Simulation summary

SiO₂, (001)-oriented film, thickness ~9 Å, S replacing the outermost O atoms | HSEsol | calculated minimum direct band gap 4.101 eV
NaCl-type SnAs | DFT-PBEsol | lattice constant a 5.709 Å | density 6.913 g/cc | mean nearest-neighbour distance 2.854 Å | shortest interatomic distance d_min 2.854 Å [experiment: a = 5.716 Å (B1)]
SrPbGeO₄ [P2₁2₁2₁], substitutional F impurity at the O site (FO) (site 1 of 4), substituted fraction x = 1/16 | DFT-PBE | substitution energy E_sub 0.34 eV
KCl [Immm], O substituting for Cl, under -1% of biaxial strain in the (110) plane, 1 in 16 | PBE0 | calculated gap between the highest occupied and lowest unoccupied levels 4.332 eV | M_tot per cell 1 μ_B | largest atomic spin magnetic moment 0.737 μ_B
chalcopyrite ZnGeAs₂, substitutional Si impurity at the As site (SiAs), +3% (001) epitaxial strain, dopant fraction 1/16 | PET-OMat-S (machine-learned potential) | substitution energy E_sub 0.93 eV
CoMn(110) slab [Pm3̄m], d_slab = 7.9 Å | MACE-MPA-0 (machine-learned potential) | E_surf 2.09 J m⁻²
SnSiO₄ [Cmmm] | DFT-PBE | arithmetic mean of the Voigt and Reuss shear moduli 121.5 GPa | Young's modulus (Voigt–Reuss–Hill average) 308.1 GPa
zinc-blende AlAs [F-43m], (110) surface, 16.1 Å film | PBE+D3 | E_vac − E_VBM 5.31 eV [experiment: AlAs (F-43m): ionisation energy 6 eV]